DFT results

compound, space group, theory, remark, mixing enthalpy with respect to P63/mmc AlP and P63/mmc InP [meV per atom]
ordered Al0.25In0.75P, Cmce, DFT (PBEsol), doubtful: the cell and its end members may not have kept one structure, 39.56
ordered Al0.375In0.625P, C2/m, DFT (PBEsol), doubtful: the cell and its end members may not have kept one structure, 53.83